First-principles data

| formula | space group | method | result | experiment |
|---|---|---|---|---|
| SnO | P21/c | r²SCAN with independent particles and HSE06's gap, at long wavelengths | static birefringence Δn (IPA) 0.102; static refractive index in the independent-particle approximation 2.38 | SnO (P4/nmm): refractive index 2.78 (at 589 nm) |
| ZrTiNi2H6 | Amm2 | r²SCAN+rVV10 | width of the hyperbolic energy window 0.00 eV; chroma √(a*² + b*²) 2; lightness in CIE L*a*b* colour space 73; CIELAB a* 0.00; b* value 2; smallest principal value of ħω_p 3.25 eV | - |